{"compound": "CeFTe", "space_group": "P63/mmc", "method": "r²SCAN", "volume [Å³ per atom]": 23.4}